Calculated properties

Compound; Space group; Case; Functional; Result
PbBi; P4/mmm; -; SCAN; "average DOS within approximately ±0.2 eV of the Fermi level 0.504 states/eV per atom; ⟨v_F⟩ 11.39 10⁵ m/s"
FeCoB2; Pmn21; -; AM05; "average DOS within approximately ±0.2 eV of the Fermi level 0.609 states/eV per atom; spin polarization around the Fermi energy -67.02 %; maximum atom-resolved spin moment 1.204 Bohr magnetons"
Li2CdPb; Fm-3m; -; revPBE; "average DOS within approximately ±0.2 eV of the Fermi level 0.354 states/eV per atom; ⟨v_F⟩ 10.36 10⁵ m/s"
PdAu; R-3m; -0.5% biaxial strain in the (0001) plane; GGA-PBE; "average DOS within approximately ±0.2 eV of the Fermi level 0.632 states/eV per atom; ⟨v_F⟩ 5.192 10⁵ m/s"